CuRu3 in P-6m2 / DFT-PBE / D(E) averaged from about 0.2 eV below to about 0.2 eV above E_F: 0.723 states/eV per atom / ⟨v_F⟩: 5.173 10⁵ m/s
PbBi in C2/m, +1% uniaxial strain along [100] / DFT-PBE / D(E) averaged from about 0.2 eV below to about 0.2 eV above E_F: 0.545 states/eV per atom / elastic strain energy: 0.091 meV per atom / σ_uniaxial (tensile > 0): 0.092 GPa